Q: What does HSE06-D3(BJ)//r2SCAN+rVV10 give for an inhibitor layer of FC6H4NH2 (bound by FC6H4NH2 + OH* → C6H5NF* + H2O) on amorphous SiO2 with 4.1 OH/nm² (lateral cell area: 1.45 nm²) (remark: r2SCAN+rVV10 missed its lab check on layers' densities and losses; one patch of a glass that a learned potential made; the slab has a lower form; this layer may not form)?
A: The stepwise reaction energy per added molecule for a coverage increase from 0 to 0.7 molecules/nm² is -0.11 eV, the stepwise reaction energy per added molecule for a coverage increase from 0.7 to 1.4 molecules/nm² is 0.04 eV, the stepwise reaction energy per added molecule for a coverage increase from 1.4 to 2.1 molecules/nm² is -0.06 eV and the stepwise reaction energy per added molecule for a coverage increase from 2.1 to 2.8 molecules/nm² is 0.21 eV.

Q: What does BEEF-vdW on rev-vdW-DF2 geometries give for an ordered monolayer of the thiol C4H10S (R-SH → RS* + H*, R = butyl, H* on a surface anion) on clean (-111) surface of monoclinic HfO2 (remark: not checked against measurements; a small difference, which magnifies errors; at one density or more, protons moved, so the layer isn't quite the equation's product)?
A: The differential reaction energy per molecule from 2.29 to 4.58 molecules/nm² (negative = favorable) is -0.6 eV.

Task: estimate the rev-vdW-DF2 result for an ordered monolayer of the alcohol C4H10O (R-OH → RO* + ½ H2, R = butyl) on (110) face of bare tungsten (remark: not checked against measurements; a small difference, which magnifies errors).
Answer: differential reaction energy per molecule from 3.54 to 4.04 molecules/nm² (negative = favorable) -1.5 eV and differential reaction energy per molecule from 4.04 to 4.72 molecules/nm² (negative = favorable) -0.9 eV

Q: What does RPBE//r2SCAN+rVV10 give for an inhibitor layer of N,N-dimethylaniline (bound by PhNMe2 → C8H10N* + ½ H2) on bare copper(111) (lateral cell area: 1.48 nm²) (remark: r2SCAN+rVV10 missed its lab check on layers' densities and losses; this layer may not form)?
A: The stepwise reaction energy per added molecule for a coverage increase from 0 to 0.7 molecules/nm² is 1.58 eV and the stepwise reaction energy per added molecule for a coverage increase from 0.7 to 1.3 molecules/nm² is 1.79 eV.

Task: estimate the r2SCAN+rVV10 result for an inhibitor layer of isopropanol (bound by iPrOH → C3H7O* + ½ H2) on bare ruthenium(0001) (lateral cell area: 1.57 nm²) (remark: this method missed its lab check on layers' densities and losses).
Answer: stepwise reaction energy per added molecule for a coverage increase from 3.8 to 4.4 molecules/nm² -0.29 eV

Task: estimate the rev-vdW-DF2 result for an ordered monolayer of the alcohol C4H10O (R-OH → RO* + H*, R = butyl, H* on a surface anion) on clean (001) surface of monoclinic WO3 (remark: not checked against measurements; a small difference, which magnifies errors; at one density or more, protons moved, so the layer isn't quite the equation's product).
Answer: differential reaction energy per molecule from 1.84 to 3.69 molecules/nm² (negative = favorable) -1.6 eV

Task: estimate the rev-vdW-DF2 result for an ordered monolayer of the phosphonic acid C12H27O3P (R-PO(OH)2 → RPO3* + H2, R = dodecyl) on unmodified TiN (100) surface (remark: not checked against measurements; a small difference, which magnifies errors).
Answer: differential reaction energy per molecule from 3.20 to 3.74 molecules/nm² (negative = favorable) -1.8 eV and differential reaction energy per molecule from 3.74 to 4.48 molecules/nm² (negative = favorable) -2.6 eV

Task: estimate the optB88-vdW on rev-vdW-DF2 geometries result for an ordered monolayer of the aminosilane C15H35NSi (O-H* + R-SiMe2(NMe2) → O-SiMe2R* + HNMe2, R = undecyl) on hydroxylated α-Al2O3(0001) surface with 15.3 bridging OH groups per nm² (remark: not checked against measurements; a small difference, which magnifies errors).
Answer: differential reaction energy per molecule from 2.04 to 2.56 molecules/nm² (negative = favorable) -2.0 eV and differential reaction energy per molecule from 2.56 to 3.41 molecules/nm² (negative = favorable) 1.9 eV

Task: estimate the HSE06-D3(BJ)//r2SCAN+rVV10 result for an inhibitor layer of isopropanol (bound by iPrOH → C3H7O* + H*, opening a bond of the surface) on amorphous Si3N4 with 4.3 NH2 and 4.3 NH per nm² (1.16 nm² cell) (remark: r2SCAN+rVV10 missed its lab check on layers' densities and losses; one more molecule would fit; one patch of a glass that a learned potential made; sensitive to the site; the slab has a lower form; this layer may not form).
Answer: stepwise reaction energy per added molecule for a coverage increase from 0.9 to 1.7 molecules/nm² -1.49 eV and stepwise reaction energy per added molecule for a coverage increase from 1.7 to 2.6 molecules/nm² -0.76 eV

Task: estimate the rev-vdW-DF2//r2SCAN+rVV10 result for an inhibitor layer of hexamethyldisilazane (bound by SiMe3(NHSiMe3) → SiC3H10N* + SiC3H9*) on bare molybdenum(110) (lateral cell area: 1.54 nm²) (remark: r2SCAN+rVV10 missed its lab check on layers' densities and losses).
Answer: stepwise reaction energy per added molecule for a coverage increase from 0 to 0.7 molecules/nm² -2.29 eV, stepwise reaction energy per added molecule for a coverage increase from 0.7 to 1.3 molecules/nm² -2.22 eV and stepwise reaction energy per added molecule for a coverage increase from 1.3 to 2 molecules/nm² 0.69 eV

Task: estimate the r2SCAN+rVV10 on rev-vdW-DF2 geometries result for an ordered monolayer of the carboxylic acid C7H6O2 (R-COOH → RCOO* + H*, R = phenyl, H* on a surface anion) on unmodified Cu2O (111) surface (remark: not checked against measurements; a non-stoichiometric surface may be more stable; a small difference, which magnifies errors; at one density or more, not every molecule is bonded to the surface; at one density or more, protons moved, so the layer isn't quite the equation's product; at one density or more, includes a rearrangement of the surface).
Answer: differential reaction energy per molecule from 3.23 to 4.84 molecules/nm² (negative = favorable) -1.3 eV

Q: What does HSE06-D3(BJ)//r2SCAN+rVV10 give for an inhibitor layer of butanethiol (bound by BuSH + OH* → C4H9S* + H2O) on model of the native oxide film on cobalt, wurtzite CoO(0001) with bridging OH at a surface density of 5.7 nm⁻² (lateral cell area: 1.40 nm²) (remark: r2SCAN+rVV10 missed its lab check on layers' densities and losses)?
A: The stepwise reaction energy per added molecule for a coverage increase from 0 to 0.7 molecules/nm² is -0.94 eV, the stepwise reaction energy per added molecule for a coverage increase from 0.7 to 1.4 molecules/nm² is -0.99 eV, the stepwise reaction energy per added molecule for a coverage increase from 1.4 to 2.1 molecules/nm² is -0.98 eV, the stepwise reaction energy per added molecule for a coverage increase from 2.1 to 2.8 molecules/nm² is -0.97 eV, the stepwise reaction energy per added molecule for a coverage increase from 2.8 to 3.6 molecules/nm² is -0.26 eV and the stepwise reaction energy per added molecule for a coverage increase from 3.6 to 4.3 molecules/nm² is -1.02 eV.

Task: estimate the optB88-vdW//r2SCAN+rVV10 result for an inhibitor layer of aniline (bound by aniline + OH* → C6H6N* + H2O) on amorphous TiO2 with 4.1 OH/nm² (lateral cell area: 1.46 nm²) (remark: r2SCAN+rVV10 missed its lab check on layers' densities and losses; one patch of a glass that a learned potential made; the full layer is unfavourable at 200 °C and 100 Pa).
Answer: stepwise reaction energy per added molecule for a coverage increase from 2 to 2.7 molecules/nm² 0.41 eV and stepwise reaction energy per added molecule for a coverage increase from 2.7 to 3.4 molecules/nm² 0.43 eV